Computed values

r²SCAN+U gives Cr2WO6 (P321) a shear modulus of elasticity of 114 GPa and a Young's modulus (Y) of 290 GPa.
r²SCAN predicts that zincblende NiN has an average volume per atom of 9.8 Å³/atom.
r²SCAN+U predicts that MgCrW2O8 (Cmmm, #65) has a formation energy per atom of -2.37 eV atom⁻¹.
r²SCAN gives Ag2PtZrO5 (C2/m) a formation energy per atom of -1.43 eV atom⁻¹.